DFT results

formula  symmetry  theory  result
PtTa2Te5Se  Cm, monoclinic  r2SCAN+rVV10  average distance between Se and its 3 nearest neighbours 2.675 angstrom; average distance between Te and its 3 nearest neighbours 2.773 angstrom
ordered SnSe0.875S0.125  P1, triclinic  r2SCAN+rVV10  average distance between Se and its 3 nearest neighbours 2.777 angstrom
HfSn2S2Se4  Cm, monoclinic  rev-vdW-DF2  average distance between Se and its 3 nearest neighbours 2.725 angstrom
ZrHf2SeS5  Cm, monoclinic  r2SCAN+D3(BJ)  average distance between Se and its 3 nearest neighbours 2.670 angstrom; average distance between S and its 3 nearest neighbours 2.544 angstrom